With B3LYP-D4/C-PCM, we obtain for the breaking of the Zn-Se bond in a cluster model of ZnSe, Zn(OH)(H2O)2-SeH, on reaction with H3PO4 in the aqueous phase (3 further explicit waters, etchant at 1 mol/L, a path on which the metal first binds the new group) (remark: this method missed its lab check; the metal has fewer neighbors than in many solids, so may react far more easily than its film; the metal may hold too few waters; ωB97M-V's barriers on metals are below measured ones) a free energy rise between the two structures that determine the ωB97M-V barrier (25 °C) of 61.2 kJ mol⁻¹.
With ωB97X-D3(BJ), we obtain for the gas-phase reaction MoCp2 + C6H5OH → MoH(OC6H5)Cp2 (second reactant: a molecular model of a phenolic hydroxyl; surface modeled: an oxidised carbon mask, or a resist) an entropy of activation at 298 K with respect to the free reactants (singlet channel, 1 bar standard state) of -197.9 J/(mol K) and a change in zero-point energy on going from the free reactants to the singlet transition state of -2.1 kJ mol⁻¹.
Calculations on Mo diffusion along the coincidence interface of Ir(111) with Ti-terminated TiN(111) (matched at 16:13 surface cells, rotated by 13.9°, TiN strained by 0.8% and 0.8%) with PBEsol (remark: the same calculation in r2SCAN missed its lab check; an idealized interface; metastable, as the host can rebuild around the defect) yield an energy of the Mo_Ir–v_Ir pair above the most favourable Mo configuration there of 1.51 eV.
With r2SCAN, we obtain for an In atom (bonded to 6 O; 3.07 Å from the defect) at an O vacancy holding one H (charge -1; as H on metal; the missing O was bonded to 2 In and 2 Zn; nearest metals Zn at 1.9 Å, In at 1.9 Å, Zn at 2.4 Å, In at 2.6 Å and Zn at 3.0 Å) in amorphous InZnO_x (In/Zn = 1/2) (remark: such values missed their lab check, which had only other elements; a learned potential made the glass; it may ionize in a larger cell; metals trap two of the electrons, and in HSE06 such forms are almost never as stable as charge +1) a ¹¹⁵In NMR quadrupolar coupling parameter C_Q of 137 MHz and an electric-field-gradient (EFG) asymmetry η of 0.70.
Calculations on the Ti–P complex (Ti_Si–P_Si) in 4H-SiC (P63mc) (4H polytype, charge 0, spin 1/2, on the quasi-cubic site of Si and the quasi-cubic site of Si, about C1 symmetry, nucleus: Si with 4 C at 1.87 to 1.90 Å, 3.03 Å from the atom with the most spin) with DD-PBE0 on HSE06 geometries yield an integrated spin magnetization in the atom's Voronoi volume of 0.013 electrons.
With PBEsol, we obtain for adsorbed atomic P on the (0001) surface of Ru (P63/mmc) (unreconstructed, with the B step (close-packed, with a triangular microfacet), on the vicinal (01-19) surface with terraces 10.5 Å wide on average, between A and B steps in turn, one P per 8.1 Å of step) (remark: the same calculation in r2SCAN+rVV10 missed its lab check) a step binding energy (most stable step site vs. most stable terrace site, positive if the step is favored) of 0.48 eV, a shift in step-edge energy per unit length for terrace-to-step transfer of phosphorus of -60 meV/Å, a log₁₀(θ_step/θ_terrace) for the most favorable step and terrace sites in the dilute Boltzmann limit at 25 °C of 8.2, a log₁₀(θ_step/θ_terrace) for the most favorable step and terrace sites in the dilute Boltzmann limit at 200 °C of 5.2 and a log₁₀(θ_step/θ_terrace) for the most favorable step and terrace sites in the dilute Boltzmann limit at 400 °C of 3.6.
With r2SCAN, we obtain for the H–Y complex (H_i–Y_Hf) in HfSiO4 (I41/amd) (in its lowest form at each charge) (remark: the pair may not be bound; not checked against measurements) a relaxation volume in charge state -2 with the Fermi level at the valence band maximum of 12.3 Å^3, a relaxation volume in charge state -2 with the Fermi level at the conduction band minimum of 4.4 Å^3, a strain derivative of the defect formation energy, dE_f/dε, for biaxial tension in the (001) plane, q = -2, E_F at the VBM of -167 meV/%, a rate of change of the formation energy with uniaxial-stress tensile strain along [100], q = -2, Fermi energy at the valence band edge, lowest value over orientations of -107 meV/% and a strain coefficient of the formation energy (tension positive) for uniaxial loading along [100] with free lateral relaxation, most positive over orientations, charge -2, Fermi level at E_V of -52 meV/%.
With r2SCAN+rVV10, we obtain for a shorted capacitor of polar (Pca21) Hf0.5Zr0.5O2 (001) on Ti-ended TiN(111) and under RuAl(110) (8 cation planes thick, ordered alloy, rock-salt TiN and CsCl-type RuAl strained to fit the film, abrupt single-domain model, polarization counted from cubic fluorite, polarized away from the top interface, planes counted from the interface that the polarization points away from) (remark: not checked against measurements; the film became distorted at an interface) a cation ⟨q_Bader⟩ in cation layer 1 of 2.47 e, a cation ⟨q_Bader⟩ in cation layer 2 of 2.67 e, a cation ⟨q_Bader⟩ in cation layer 3 of 2.67 e, a cation ⟨q_Bader⟩ in cation layer 4 of 2.67 e, a cation ⟨q_Bader⟩ in cation layer 5 of 2.67 e and a cation ⟨q_Bader⟩ in cation layer 6 of 2.64 e.
Calculations on the Ni-F pair (Ni on Cu's site and F on Cu's site) in Cu (Fm-3m) (108-site supercell, 3.00 Å apart, on lattice sites 2.53 Å apart, sharing no host neighbours) with r2SCAN (remark: this method missed its lab check on indium's pairs in Cu and Ag) yield a binding energy of the complex (positive if association is favoured) of -0.113 eV.
With r2SCAN, we obtain for cleavage through a sheet of interstitial He in the (111) plane of Rh (Fm-3m) (4.0 He per nm² or 1 per 4 primitive cells of the plane, neutral cell, cut between atomic planes 2.19 Å apart, with He on the relaxed surface after cleaving) (remark: r2SCAN probably overstates the clean faces' magnetism; the height means little; the guest has left the surface) a vertical position of He with respect to the outermost host atom (positive outward) of 5.77 Å.
With ωB97M-V/SMD//B3LYP-D4 with no outer waters, we obtain for the aqueous equilibrium [Hf(OH)6]²⁻ + C2H6O2 ⇌ [Hf(C2H5O2)(OH)5]²⁻ + H2O (ligand, in any protonation state: ethylene glycol) (remark: not checked against measurements, and ωB97M-V/SMD's mean absolute error on binding constants is 9.3 log units) a log10(K_eq) at T = 25 °C of 0.8 and a ΔG°_rxn(25 °C) of -4.4 kJ mol⁻¹.
With r2SCAN+rVV10, we obtain for ZrO2 + 18.8 at.% Tm (cation basis), orthorhombic Pbca, antipolar, with 4.69% of O sites empty to balance the dopant charge (stress-free, one quasi-random Zr26Tm6O61 cell) (remark: not checked against measurements; the polar phase is strongly distorted; a more distorted form of the stress-free antipolar phase is lower) a ΔE vs. Pca2_1 of 2.9 meV per formula unit.
Calculations on the Zn–Ga complex (Zn_Al–Ga_Al) in sapphire (Al2O3) (charge +1, spin 1, about C1 symmetry, nucleus: O with 2 Al at 1.85 to 1.94 Å, 1 Zn at 1.92 Å and 1 Ga at 2.08 Å, 2.86 Å from the atom with the most spin) with HSE06 (remark: HSE06, which gave the structure, may spread the hole too far) yield an isotropic ¹⁷O hyperfine constant A_iso of -11.1 MHz, a uniaxial hyperfine constant b of the oxygen-17 nucleus (A∥ = a + 2b) of -16.6 MHz, a C_Q(¹⁷O) of -5.37 MHz, an EFG asymmetry (V_xx − V_yy)/V_zz of 0.54, an integrated spin magnetization in the atom's Voronoi volume of 0.199 electrons and a N_s↑ − N_s↓ in the atom's PAW sphere of 0.004 electrons.
With DD-PBE0 on HSE06 geometries, we obtain for the Nb–C complex (Nb_Hf–C_O) in monoclinic HfO2 (charge -2, spin 1/2, on the O site with 4 Hf at a mean 2.20 Å, about C1 symmetry, nucleus: Hf with 7 O at 2.05 to 2.27 Å, 3.43 Å from the atom with the most spin) an integrated spin magnetization in the atom's Voronoi volume of 0.004 electrons.
Calculations on one Kr atom in amorphous Ta2O5 network (at one cell's bottleneck, in a ring of 6 Ta and 6 O atoms, centred 1.66 Å from the nearest atom of the undisturbed glass, closest contact Kr to O 2.50 Å) with r2SCAN+rVV10 (remark: a learned potential made the glass; bonds of the glass change; one of the path's saddles is unconfirmed, so the barrier may be too low) yield a jump distance of 4.0 Å, a max. net displacement of a matrix atom in the diffusion jump of 0.9 Å, a single-hop migration barrier from the shallower site (coarser settings) of 1.09 eV and an activation energy for that single hop out of the deeper well (coarser computational settings) of 2.54 eV.
With HSE06 on r2SCAN geometries, we obtain for H-doped rutile GeO2 (P42/mnm) with 3.12% of the O sites substituted (2.2×10²¹ cm⁻³) (periodic array of neutral dopants, at the undoped r2SCAN lattice, no spin-orbit coupling) (remark: not checked against measurements) a computed energy gap of the pure host crystal of 3.719 eV.